Calculated properties

a-SiO2 (4.1 OH/nm²), band of the bend of CH bonded to two C and Hf (mixed with the C-C stretch of CH bonded to two C and Hf; the highest in wavenumber of 6 such; 2 modes per cell) at the reacting site after the step O-H* + (O)2Hf(C5H5)(NMe2)* → (O)3Hf(C5H5)* + HNMe2 (earlier: HfCp(NMe2)3 binds at O-H and loses NMe2 as HNMe2, then the grafted group loses NMe2 as HNMe2 to another O-H), 1.5 nm² cell by r2SCAN+rVV10 (remark: one small patch, and a learned potential made the glass; the product may have lower forms) → share of the named motion in the band 53 %